Simulation summary

Within RPBE//rev-vdW-DF2, H2 adsorbed on Ru/Si-terminated CsCl-type RuSi(110) precovered with 14.4 Si per nm² (0.97 nm² cell) (remark: the same calculation in rev-vdW-DF2 missed its lab check on clean surfaces; it binds differently on the clean surface) is found to have a change in adsorption energy from the clean surface (positive if weaker) of 0.15 eV.
Within ωB97X-D3(BJ), gaseous triplet RuH(OC6H5)(acac)2(CO) (acac: acetylacetonate) (remark: a species has a lower, rearranged form; a species is a high-lying triplet, not what would really form) is found to have a dipole moment of 4.31 D.